{"compound": "alpha-Al2O3", "space_group": "R-3c", "system": "Te on O's site, net spin 1 μB at charge +1 and 0 μB at charge 0", "method": "HISS", "remark": "such values missed their lab check", "Eem for electron capture at q = +1 (vertical, if radiative) [eV]": 3.69, "E_abs for electron photoemission to the conduction band from q = 0 (vertical) [eV]": 6.58, "vertical photoluminescence energy for hole capture at charge 0 [eV]": 2.87, "Franck-Condon photoionization energy for hole release from charge +1 [eV]": 5.76}
{"compound": "monoclinic HfO2", "space_group": "P21/c", "system": "Sn on Hf's site next to interstitial H, net spin 1 μB at charge 0 and 0 μB at charge -1, in a metastable form at charge -1", "method": "HSE06", "remark": "one charge is never the lowest (negative U); such energies were too low in their lab check", "Eem for electron capture at q = 0 (vertical, if radiative) [eV]": 0.54, "E_abs for electron photoemission to the conduction band from q = -1 (vertical) [eV]": 2.88}
{"compound": "wurtzite gallium nitride", "system": "Sn_Ga–Mn_Ga complex, spin state with total moment 4 μB for defect charge +1 and 5 μB for defect charge 0", "method": "HISS", "remark": "such values missed their lab check", "Eem for electron capture at q = +1 (vertical, if radiative) [eV]": 1.96, "E_abs for electron photoemission to the conduction band from q = 0 (vertical) [eV]": 3.48, "vertical photoluminescence energy for hole capture at charge 0 [eV]": 0.58, "Franck-Condon photoionization energy for hole release from charge +1 [eV]": 2.10}
{"compound": "anatase titanium dioxide", "space_group": "#141", "system": "point defect Fe_Ti, spin state with total moment 3 μB for defect charge +1 and 4 μB for defect charge 0", "method": "DD-r2SCAN", "remark": "the same atoms are lower as another defect; such values missed their lab check", "Eem for electron capture at q = +1 (vertical, if radiative) [eV]": 1.82, "E_abs for electron photoemission to the conduction band from q = 0 (vertical) [eV]": 3.81}
{"compound": "monoclinic zirconia", "space_group": "#14", "system": "point defect Mn_Zr, spin state with total moment 4 μB for defect charge -1 and 5 μB for defect charge -2", "method": "r²SCAN", "remark": "the host also self-traps holes; such energies were too low in their lab check", "vertical photoluminescence energy for hole capture at charge -2 [eV]": 1.16, "Franck-Condon photoionization energy for hole release from charge -1 [eV]": 3.75}
{"compound": "diamond cubic silicon", "space_group": "#227", "system": "Na_i–Zn_Si complex, spin state with total moment 1 μB for defect charge 0 and 0 μB for defect charge -1", "method": "DD-r2SCAN", "remark": "such values missed their lab check", "Eem for electron capture at q = 0 (vertical, if radiative) [eV]": 0.67, "E_abs for electron photoemission to the conduction band from q = -1 (vertical) [eV]": 0.95, "vertical photoluminescence energy for hole capture at charge -1 [eV]": 0.20, "Franck-Condon photoionization energy for hole release from charge 0 [eV]": 0.47}
{"compound": "4H-silicon carbide", "space_group": "#186", "system": "V_Si–Ga_Si complex, both defect sites at hexagonal (h) Si positions, net magnetization 1 μB in charge state 0 and 2 μB in charge state -1, with charge state -1 in a metastable structure", "method": "r²SCAN", "remark": "the same atoms are lower as another defect; may be a broken-symmetry spin state; the spin is unsure; the pair isn't bound at some charges; such energies were too low in their lab check", "Eem for electron capture at q = 0 (vertical, if radiative) [eV]": 1.93, "E_abs for electron photoemission to the conduction band from q = -1 (vertical) [eV]": 2.36, "vertical photoluminescence energy for hole capture at charge -1 [eV]": 0.25, "Franck-Condon photoionization energy for hole release from charge 0 [eV]": 0.68}
{"compound": "wurtzite aluminum nitride", "system": "point defect Mo_Al, spin state with total moment 1 μB for defect charge +2 and 2 μB for defect charge +1", "method": "DD-r2SCAN", "remark": "such values missed their lab check", "Eem for electron capture at q = +2 (vertical, if radiative) [eV]": 3.89, "E_abs for electron photoemission to the conduction band from q = +1 (vertical) [eV]": 5.50, "vertical photoluminescence energy for hole capture at charge +1 [eV]": 1.15, "Franck-Condon photoionization energy for hole release from charge +2 [eV]": 2.76}
{"compound": "tetragonal hafnium silicate", "space_group": "#141", "system": "point defect Sb_Hf, spin state with total moment 1 μB for defect charge 0 and 0 μB for defect charge -1", "method": "HSE06", "remark": "one charge is never the lowest (negative U); such energies were too low in their lab check", "Eem for electron capture at q = 0 (vertical, if radiative) [eV]": 2.87, "E_abs for electron photoemission to the conduction band from q = -1 (vertical) [eV]": 5.22, "vertical photoluminescence energy for hole capture at charge -1 [eV]": 2.03, "Franck-Condon photoionization energy for hole release from charge 0 [eV]": 4.37}
{"compound": "cubic boron nitride", "space_group": "#216", "system": "point defect Fe_B, spin state with total moment 5 μB for defect charge 0 and 4 μB for defect charge -1", "method": "DD-r2SCAN", "remark": "such values missed their lab check", "Eem for electron capture at q = 0 (vertical, if radiative) [eV]": 2.52, "E_abs for electron photoemission to the conduction band from q = -1 (vertical) [eV]": 3.36, "vertical photoluminescence energy for hole capture at charge -1 [eV]": 3.32, "Franck-Condon photoionization energy for hole release from charge 0 [eV]": 4.15}
{"compound": "cubic BAs", "space_group": "F-43m", "system": "Cu on B's site, net spin 2 μB at charge 0 and 1 μB at charge -1", "method": "HSE06", "remark": "the spin is unsure; such energies were too low in their lab check", "Eem for electron capture at q = 0 (vertical, if radiative) [eV]": 1.28, "E_abs for electron photoemission to the conduction band from q = -1 (vertical) [eV]": 1.49, "vertical photoluminescence energy for hole capture at charge -1 [eV]": 0.33, "Franck-Condon photoionization energy for hole release from charge 0 [eV]": 0.54}
{"compound": "zinc-blende gallium phosphide", "system": "point defect Rh_Ga, spin state with total moment 2 μB for defect charge 0 and 3 μB for defect charge -1, metastable form of the defect at charge 0", "method": "r²SCAN", "remark": "such energies were too low in their lab check", "Eem for electron capture at q = 0 (vertical, if radiative) [eV]": 0.92, "E_abs for electron photoemission to the conduction band from q = -1 (vertical) [eV]": 1.21, "vertical photoluminescence energy for hole capture at charge -1 [eV]": 0.63, "Franck-Condon photoionization energy for hole release from charge 0 [eV]": 0.93}